{"formula": "wurtzite GaN", "case": "B_Ga-Fe_Ga complex, charge -1, spin 2, about C1 symmetry, nucleus: Fe with 4 N at 2.04 to 2.08 Å, part of the defect and with the most spin", "xc": "r2SCAN on HSE06 geometries", "remark": "transition-metal guests' couplings missed their lab check; the orbital term is left out, and may be large", "⁵⁷Fe isotropic HFC constant [MHz]": -10.6, "anisotropic ⁵⁷Fe hyperfine coupling constant b (A∥ = a + 2b) [MHz]": -4.56}